Q: What does r2SCAN meta-GGA give for a Zn atom (bonded to 4 O; 3.60 Å from the defect) at interstitial H (charge -1; as a hydroxyl; nearest metals Ga at 2.4 Å, Zn at 2.5 Å, Ga at 2.5 Å, Zn at 2.7 Å and Zn at 2.8 Å) in a-InGaZnO4 (cooling rate 3 K/ps) (remark: such values missed their lab check; a learned potential made the glass; it may ionize in a larger cell; metals trap two of the electrons, and in HSE06 such forms are almost never as stable as charge +1; includes a lasting rearrangement of the glass)?
A: The ⁶⁷Zn quadrupole coupling constant (C_Q) is 12.1 MHz and the EFG asymmetry parameter η is 0.48.